Formula  Symmetry  Method  Remark  Heat of formation [eV per atom]
trigonal YGaGe  P3m1  WC  doubtful: it includes the strain energy of another functional's geometry  -0.69
tetragonal Fe<sub>9</sub>Se<sub>2</sub>S<sub>6</sub>  I4/mmm  SOGGA  doubtful: it includes the strain energy of another functional's geometry  -0.42